Simulation summary

At the r²SCAN level, an In atom (bonded to 6 O; 2.73 Å from the defect) at interstitial H (charge -1; as a hydroxyl; nearest metals In at 2.6 Å, In at 2.7 Å, Ga at 2.8 Å, In at 2.8 Å and In at 3.0 Å) in amorphous InGaZnO4 generated with a cooling rate of 270 K/ps (remark: such values missed their lab check, which had only other elements; a learned potential made the glass; metals trap two of the electrons, and in HSE06 such forms are almost never as stable as charge +1; includes a lasting rearrangement of the glass) shows a ¹¹⁵In NMR quadrupolar coupling parameter C_Q of -396 MHz and an EFG asymmetry parameter η of 0.31.